Compound; System; Method; Remark; ΔE_seg for the preferred segregation site, vs an interstitial site in bulk WSi2 (<0 = bound) [eV]
interstitial C at the (103)[010] symmetric tilt grain boundary in C11b WSi2; one segregated atom for every 1.00 nm² of boundary; RPBE; not checked against measurements; -2.61